We ran HSE06@PBE on a (001)-oriented film of KI (thickness ≈ 11 Å) and found that its computed electronic band gap is 4.81 eV. When the neutral O vacancy (4-fold site) in M'-YTaO₄ (24-atom simulation cell, with respect to the elemental phases) is calculated with SevenNet-l3i5 (machine-learned potential), the defect formation energy is 6.32 eV. We ran DFT (PBEsol) on the (11-20) surface of RuCuAl4 (R-3m) (8.2 Å film) (remark: doubtful: it includes the strain energy of another functional's geometry) and found that its surface energy per unit area is 1.49 J m-2. We ran DFT (PBE) on the (110) surface of ScYN2 (P4/mmm) (9.4 Å film) (remark: doubtful: it includes the strain energy of another functional's geometry) and found that its surface energy per unit area is 0.86 J m-2. When GeSi₃C₃Sn (Pm) is calculated with DFT-LDA, the density of states within about 0.4 eV of the Fermi energy is 0.085 states/eV per atom. We ran MACE-MPA-0 (machine-learned potential) on the (110) surface of InN (F-43m) (5.3 Å film) and found that its surface energy per unit area is 1.35 J m-2. We ran DFT (PBEsol) on ordered Hf₀.₅Zr₀.₅O₂ (P2₁2₁2₁) and found that its computed electronic band gap is 3.63 eV. When a sheet of Al2TeSe is calculated with MACE-MPA-0 (machine-learned potential), the mean 2D Young's modulus is 47.71 N/m. When Bi₃SbS₃Te₃ (Pm) is calculated with PET-MAD-S 1.6+D3(BJ) (machine-learned potential), the E_form is -0.36 eV/atom. When Co₂Pd(110) (I4/mmm) (t_film = 7.5 Å) is calculated with DFT (PBE), the magnetization M is 1.35 μB/atom. When Sn substituting for P (site 2 of 2) in B6N3AsP2 (Cm) (1 in 4) is calculated with DFT (PBEsol), the ΔE_sub is 4.91 eV. When KMgSb (P4/nmm) is calculated with DFT (PBE), the E_form is -0.59 eV/atom.